DFT results

formula & system & functional & remark & unsigned vacuum potential jump ΔV_vac between opposite faces [eV] & ionization potential change ΔI compared with the bare slab (bulk valence band top to vacuum level, both faces averaged) [eV] \\
\hline
freestanding (010)-oriented monoclinic HfO2 (P21/c) thin film with a thickness of 6 cation layers & with 2 × (O replaced by NH) on each face per 26 Å² cell & r2SCAN+rVV10 & not checked against measurements; sensitive to the arrangement of H & 0.00 & -2.48 \\